First-principles data

| Crystal | Symmetry | System | Functional | Remark | Result |
|---|---|---|---|---|---|
| amorphous SiO2 with 4.1 OH/nm² | - | reaction C6H12BO3* + H* → C6H13BO3 at a full inhibitor layer of pinacolborane (bound by HBpin + H* → BC6H12O2* + H2; 2.8 per nm²), lateral cell area: 1.45 nm² | transition-state theory on r2SCAN+rVV10 | this method missed its lab check on layers' densities and losses; one patch of a glass that a learned potential made; the reference surface relaxed to a lower form; the slab has a lower form | log10 of the desorption rate constant of the gaseous product in s⁻¹ at 250 °C 11.3 |
| O vacancy near the interface of amorphous HfO2 on one-layer WSe2 | - | d = 5.0 Å from interface 2 into a-HfO2, local coordination 3 × Hf | HISS | one site in one model; one charge is only metastable; the defect moves or rebonds away from this site; a lower structure may be missing; the same calculation in HSE06 missed its lab check | CTL (+2/+1) referenced to the VBM of single-layer WSe2 2.18 eV; CTL (+2/0) referenced to the VBM of single-layer WSe2 2.01 eV |
| gaseous hmds | - | name: bis(trimethylsilyl)aminyl radical | ωB97M-V//ωB97X-D3(BJ) | - | energy change on relaxation and rearrangement of the cation after vertical ionization -3.22 eV; ΔE for anion relaxation from the neutral equilibrium structure -0.54 eV |
| bond-breaking step that turns adsorbed SiF2N(CH3)2 into adsorbed SiFN(CH3)2 plus fluorine adatom on Ni/Si-terminated NiSi(111) | - | - | harmonic transition-state theory on r2SCAN+rVV10//rev-vdW-DF2 | the same calculation in rev-vdW-DF2 missed its lab check on barriers; no saddle, as the path falls straight to the products | log10 k_fwd (s⁻¹) at 200 °C 4.5; log10 k_fwd (s⁻¹) at 300 °C 6.1; log10 k_fwd (s⁻¹) at 400 °C 7.3 |
| gaseous HCS | - | name: thioformyl radical | ωB97M-V without VV10//ωB97X-D3(BJ) | - | dipole moment μ 0.98 D |
| the reaction SiCl2CH3* → SiClCH3* + Cl* on Mo(110) | - | - | harmonic transition-state theory on optB88-vdW//rev-vdW-DF2 | the same calculation in rev-vdW-DF2 missed its lab check on barriers; further bonds break past the saddle | log10 k_fwd (s⁻¹) at 200 °C 13.0; log10 k_fwd (s⁻¹) at 300 °C 12.9; log10 k_fwd (s⁻¹) at 400 °C 12.9; log10(k_rev/s⁻¹) at 300 °C, per site at unit coverages 9.2 |
| N2O on the (110) surface of tungsten | - | - | detailed balance with unit sticking on rev-vdW-DF2 | this method missed its lab check on binding energies; some starts fell apart, so it may be short-lived | base-10 logarithm of the desorption rate constant in s⁻¹ at 200 °C 8.0; base-10 logarithm of the desorption rate constant in s⁻¹ at 300 °C 9.2; base-10 logarithm of the desorption rate constant in s⁻¹ at 400 °C 10.0 |
| hydroxylated rutile SnO2(110) with 4.7 terminal and 4.7 bridging OH groups per nm² | - | reaction OH* + MeSO3H → O3SMe* + H2O (surface group's replacement), 1.29 nm² slab cell | transition-state theory on HSE06-D3(BJ)//r2SCAN+rVV10 | not checked against measurements; sensitive to the slab's thickness | log k (base 10, s⁻¹) relative to an intermediate as the starting state, T = 400 °C 7.4 |
| N(CH3)2 adsorbed on Si-terminated ZrSi2(021) (axes c < a < b) | - | - | rev-vdW-DF2 | this method missed its lab check | ΔE_f (vs. CH4(g), NH3(g), H2(g)) 0.46 eV |
| pair of neutral Mg and Co atoms in vacuum | - | pair energy minus the sum of the isolated-atom energies, lowest state found | scalar-relativistic r2SCAN | not checked against measurements; r2SCAN's free Co atom has a configuration that isn't the lowest in CCSD(T) | E_int at R = 1.4 Å 9.154 eV; E_int at R = 1.5 Å 6.072 eV; E_int at R = 1.6 Å 4.015 eV; E_int at R = 1.8 Å 1.278 eV; E_int at R = 2 Å -0.136 eV; E_int at R = 2.2 Å -0.792 eV |
| diamond cubic Si | Fd-3m | (S_Si + Cl_i) complex, charge +1, Cs symmetry, local vibrational mode: the only one, mainly a stretch of Si-Cl | RPBE at r2SCAN's lattice | - | harmonic vibrational frequency (64-site supercell, single k-point) 531 cm^-1 |
| sublimation Ti2(C6H15NSi)2(NMe2)4(s) → Ti2(C6H15NSi)2(NMe2)4(g) (C6H15NSi has SMILES CC(C)(C)[Si](C)(C)[N-2]) | - | molecular crystal, sp. gr. P21/c, Z(primitive) = 2 | rev-vdW-DF2 | this method missed its lab check on differences between like compounds | ΔZPE of sublimation -2.9 kJ mol⁻¹ |
| interstitial C at the Σ5 (210)[001] symmetric tilt grain boundary in CsCl-type RuAl | - | most stable site, one solute atom per 1.19 nm² | r2SCAN | - | solute-to-nearest-Ru distance for the C solute 1.90 Å; solute-to-nearest-Al distance for the C solute 2.30 Å; Bader charge of the C solute -1.16 e; atomic volume of the C solute (Voronoi) 9.1 Å³ |
| amorphous sp²-bonded BN | - | one Ar atom, at one cell's lowest site, centred 3.17 Å from the nearest atom of the undisturbed glass, closest contact Ar to B 3.17 Å | r2SCAN+rVV10 | not checked against measurements; the glass is a bond-switching model | gas insertion energy E_ins (w.r.t. the free gas, negative for binding) -0.37 eV; zero-point energy (ZPE) contribution to the energy of solution 0.01 eV |
| bare (0001) face of ruthenium | - | reaction HfCl4 → HfCl3* + Cl* at a full inhibitor layer of N,N-dimethylaniline (bound by PhNMe2 → C8H10N* + ½ H2; 1.9 per nm²), 10 Pa gas pressure, 1.57 nm² cell | transition-state theory on rev-vdW-DF2//r2SCAN+rVV10 | not checked against measurements; from a constrained structure, not a true saddle; the inhibitors move aside, over an unknown barrier; the top may be a constrained point on the way into the layer; with estimated vibrations | Arrhenius activation energy for reaction from the adsorbed state (250 °C) 1.59 eV; log k (base 10, k in s⁻¹) for the surface reaction from the adsorbed state at 250 °C -2.3; log10 of the reverse rate constant in s⁻¹ at 250 °C 5.5; log₁₀ of the forward reaction rate per surface site (s⁻¹) at 250 °C, back reaction ignored -10.8 |
| Ni on Mo's site in free-standing monolayer 2H-MoS2 | - | - | HSE06 | a hybrid suits the metal reservoir poorly; a lower bound, as the guest's own compounds aren't counted; not checked against measurements | defect formation energy in the neutral charge state, Mo-rich limit, bulk fcc Ni as the Ni reservoir 5.03 eV; defect formation energy in the neutral charge state, S-rich limit, bulk fcc Ni as the Ni reservoir 2.10 eV |